DFT results

At the LDA level, CrMoN2 (space group Pmm2, orthorhombic) shows a formation enthalpy of -0.82 eV/atom.
At the PBE+U level, SrMn2F8 (space group I422) shows a formation enthalpy of -3.14 eV/atom.
At the PBE level, ordered CdS0.25Te0.75 (space group P-4m2, tetragonal) shows a formation enthalpy of -0.48 eV/atom.
At the PBE level, CoNi3Cu8 (space group Pm-3m, cubic) shows a formation enthalpy of 0.49 eV/atom.
According to PBE, Hf2ZrNbO8 (space group Amm2, orthorhombic) (remark: doubtful: it includes the strain energy of another functional's geometry) has a formation enthalpy of -3.11 eV/atom.
According to SevenNet-0 (machine-learned potential), MgTaO3 (space group Pm-3m, cubic) has a formation enthalpy of -2.23 eV/atom.
At the PET-OMat-S (machine-learned potential) level, CoNiGe4 (space group R-3m, rhombohedral) shows a formation enthalpy of -0.16 eV/atom.
At the PBE level, V3GaSn (space group Pnma, orthorhombic) shows a formation enthalpy of 0.06 eV/atom.
According to PET-MAD-S 1.6 (machine-learned potential), CuGaCl4 (space group Cmmm, orthorhombic) (remark: doubtful: it includes the strain energy of another functional's geometry) has a formation enthalpy of -0.98 eV/atom.
At the SevenNet-l3i5+D3(BJ) (machine-learned potential) level, K4SbTaO6 (space group P3, trigonal) shows a formation enthalpy of -1.97 eV/atom.
According to r2SCAN, TaNb2C3 (space group Cm, monoclinic) has a formation enthalpy of -0.60 eV/atom.
According to PBEsol, Zn4SnS6 (space group Cc, monoclinic) has a formation enthalpy of -0.51 eV/atom.